Computed values

r2SCAN+rVV10 predicts that ReO2Cl3 (Pnnm) has an energy separation ΔE to the next valence band of 0.00 eV.